Calculated properties

Compound; Symmetry; Method; Remark; Formation energy per atom [eV per atom]; measured
SrBaNH; R3m, No. 160; RPA@r2SCAN; -; -0.7; -
ZrIn2Zn; I4/mmm; vdW-DF2; -; 0.0; -
Ca6AgAuSn4; I4/mmm, No. 139; hybrid DFT (HSE06); -; -0.6; -
SrNiSi; P4/nmm, No. 129; DFT (r2SCAN); -; -0.5; -
SnO2; Pnma; DFT-LDA; doubtful: it includes the strain energy of another functional's geometry; -1.9; SnO2 (rutile, P42/mnm): formation enthalpy -138.8 kcal/mol
Hf4InSnN2; P-6m2, No. 187; PET-OMat-S (machine-learned potential); -; -1.1; -
SrCaTi2O6; R3, No. 146; DFT-LDA; doubtful: it includes the strain energy of another functional's geometry; -3.5; -
In3Ga2As2Bi3; R3m, No. 160; DFT (PBEsol); -; 0.0; -
RbZnBiF6; P312, No. 149; DFT (r2SCAN); -; -2.6; -
Ni2GaSi; P6_3/mmc, No. 194; DFT (r2SCAN); -; -0.3; -
ZnHfAs2; R-3m; hybrid DFT (HSE06); -; -0.5; -
AgCuHgSnS4; I-4, No. 82; AM05; -; -0.2; -